Computed values

Crystal	Case	Functional	Remark	Transition level above valence band of amorphous InGaZn4O7 (+5/+4) [eV]	Transition level below conduction band of amorphous InGaZn4O7 (+5/+4) [eV]	Transition level above valence band of amorphous HfO2 (+5/+4) [eV]	Transition level below conduction band of amorphous HfO2 (+5/+4) [eV]	Transition level above valence band of amorphous InGaZn4O7 (+4/+3) [eV]	Transition level below conduction band of amorphous InGaZn4O7 (+4/+3) [eV]
near-interface N_O in an a-HfO2/a-InGaZn4O7 stack	d = 2.8 Å from interface 2 into a-HfO2, first shell 3 Hf / 1 Zn	HSE06	one site in one model; a metastable level; includes a wider rearrangement of the stack; not converged with the cell's size; this method missed its lab check	1.91	0.56	1.85	3.71	2.17	0.31